First-principles data

Compound & Symmetry & System & Method & Result \\
\hline
TiTaSi4 & P21/m & -0.5% biaxial strain in the (001) plane & DFT-LDA & electronic DOS in a window of about ±0.4 eV centered on the Fermi energy 0.400 states/eV per atom; elastic strain energy 0.707 meV/atom; mean in-plane normal stress in the tension-positive convention -1.467 GPa \\
IrBiS & Pmn2$_1$, no. 31 & - & PET-MAD-S 1.6 (machine-learned potential) & G$_H$ 73.82 GPa; Young's modulus (Voigt–Reuss–Hill average) 185.8 GPa; ν$_H$ 0.259; longitudinal acoustic velocity (polycrystalline average) 4.415 km s⁻¹; transverse sound velocity v$_t$ of the polycrystalline aggregate 2.519 km s⁻¹; θ$_D$ from the mean sound velocity 304.0 K \\
Zr$_3$O & R32, no. 155 & under +1.5% shear between [0001] and [1$\bar{1}$00] & DFT (PBE) & electronic DOS in a window of about ±0.4 eV centered on the Fermi energy 0.654 states/eV per atom; elastic strain energy 0.938 meV/atom; shearing stress (τ) 1.104 GPa \\
delafossite AuAlO$_2$ & R$\bar{3}$m, no. 166 & at a pressure of 6 GPa & DFT (PBE) & volume per atom 10.9 A^3/atom \\